DFT results

Task: estimate the ωB97M-V//ωB97X-D3(BJ) result for the gas-phase dissociative ionization e⁻ + ZnH(SMe) → ZnH + SMe⁺ + 2 e⁻ (remark: not checked against measurements).
Answer: minimum energy thermochemically required for the reaction at 0 K 12.55 eV